{"formula": "Mn6BSi2", "sg": "P-62m", "case": "spins alternating (0001) planes", "xc": "DFT (r2SCAN)", "density of states within about 0.2 eV of the Fermi level [states/eV per atom]": 0.511, "spin polarisation near the Fermi level [%]": 88.67, "largest spin moment on one atom [μB]": 3.262, "energy relative to the ferromagnetic start [meV per Mn atom]": 99.92}
{"formula": "triclinic C₄H₁₂I₄N₂", "sg": "#2", "case": "under 3 GPa pressure", "xc": "M06-2X", "computed band gap [eV]": 5.0}
{"formula": "monoclinic Co3 Cu2 Ni2", "sg": "#12", "xc": "hybrid DFT (HSE06)", "computed band gap [eV]": 0.0}
{"formula": "tetragonal Au1 Pb4 Pt3 Sr2", "sg": "#115", "xc": "SCAN", "density of states within about 0.2 eV of the Fermi level [states/eV per atom]": 0.447}
{"formula": "trigonal Co2 Cu1 Ti3", "sg": "#164", "xc": "SCAN+rVV10", "net moment [μB/atom]": 0.2}
{"formula": "rhombohedral ordered ScSb₀.₅As₀.₅", "sg": "#166", "xc": "DFT-PBEsol", "bulk modulus [GPa]": 82}
{"formula": "silver monofluoride", "case": "two-dimensional structure, in-plane strain: -2%, biaxial", "xc": "hybrid DFT (HSE06)", "ionization energy [eV]": 7.3}
{"formula": "tetragonal Cu1 Li1 O4 Sr2", "sg": "#123", "xc": "vdW-DF2", "energy of formation [eV/atom]": -2.3}
{"formula": "orthorhombic N2 Nb1 V1", "sg": "#25", "case": "+1% uniaxial strain parallel to [010]", "xc": "DFT (r2SCAN)", "lattice constant a [Å]": 2.767, "lattice constant b [Å]": 2.889, "lattice constant c [Å]": 4.908, "density [g/cm³]": 7.276, "mean distance to the nearest neighbour [Å]": 2.132, "shortest distance from N to its first shell of neighbours [Å]": 2.106}
{"formula": "tetragonal K1 P1 Sr1", "sg": "#129", "xc": "DFT-PBEsol", "hole mass (harmonic mean over directions) [m_e]": 0.874, "elastic constant C11 [GPa]": 39.83, "elastic constant C12 [GPa]": 2.05, "elastic constant C13 [GPa]": 17.07, "elastic constant C33 [GPa]": 34.75}
{"formula": "rhombohedral K1 Sb1 Te2", "sg": "#160", "xc": "hybrid DFT (HSE06)", "volume [Å³/atom]": 36}
{"formula": "tetragonal ordered In₀.₈Ga₀.₂P", "sg": "#82", "xc": "DFT-PBEsol", "transverse speed of sound in a polycrystal [km/s]": 2.752, "elastic Debye temperature [K]": 315.6}
{"formula": "monoclinic Mo1 Pt3 Te8", "sg": "#12", "xc": "r2SCAN+rVV10", "energy of formation [eV/atom]": -0.3}
{"formula": "Hf₂CSe MAX phase", "xc": "DFT (r2SCAN)", "bulk modulus [GPa]": 172}
{"formula": "tetragonal ordered In₀.₅Al₀.₅P", "sg": "#115", "xc": "DFT (r2SCAN)", "computed band gap [eV]": 1.9, "experiment": "In0.5Al0.5P (alloy, F-43m): smallest direct gap 2.61 eV (film, 6e+17 carriers per cm³, p-type cladding layer in laser structure, photoreflectance)"}
{"formula": "monoclinic Cu1 Ta2 W5", "sg": "#6", "case": "with the lattice vectors of TiTa₂W₅", "xc": "HSE03", "computed band gap [eV]": 0.0}
{"formula": "cubic yttrium(III) oxide", "xc": "HSE06@PBE", "computed band gap [eV]": 5.7, "experiment": "band gap 5.6 eV (cubic)"}
{"formula": "cubic platinum ditelluride", "sg": "#205", "xc": "rev-vdW-DF2", "energy relative to the octahedral (1T) structure [meV/atom]": 131.6}
{"formula": "tetragonal Cu2 Mo1", "sg": "#139", "xc": "DFT (r2SCAN)", "density of states within about 0.2 eV of the Fermi level [states/eV per atom]": 0.619, "mean Fermi velocity [10⁵ m/s]": 5.419, "shear modulus (Hill average) [GPa]": 68.40, "Young's modulus (Hill average) [GPa]": 184.1, "elastic constant C11 [GPa]": 295.6, "elastic constant C12 [GPa]": 142.6}
{"formula": "tetragonal Cr1 Ni4 Pd2 Pt1", "sg": "#123", "xc": "DFT-PBEsol", "remark": "not the ground state", "density of states within about 0.2 eV of the Fermi level [states/eV per atom]": 1.492, "spin polarisation near the Fermi level [%]": 40.15, "largest spin moment on one atom [μB]": 2.027, "orbital moment of the most magnetic element [μB]": 0.002, "shear modulus (Hill average) [GPa]": 94.27, "Young's modulus (Hill average) [GPa]": 246.9}
{"formula": "monoclinic Ga1 Se5 Sr1 Ta1", "sg": "#15", "xc": "DFT-PBEsol", "computed band gap [eV]": 0.0}
{"formula": "trigonal Ca1 Ge2 Sc1 Zn2", "sg": "#164", "xc": "AM05", "density of states within about 0.2 eV of the Fermi level [states/eV per atom]": 0.396}
{"formula": "trigonal Cu7 Ti5", "sg": "#164", "xc": "SevenNet-l3i5 (machine-learned potential)", "lowest optical phonon at the zone centre (negative if imaginary) [cm⁻¹]": 50.89}
{"formula": "hexagonal Co12 Mo2 Ta1 W1", "sg": "#187", "xc": "EAM (force field)", "lowest optical phonon at the zone centre (negative if imaginary) [cm⁻¹]": -54.14}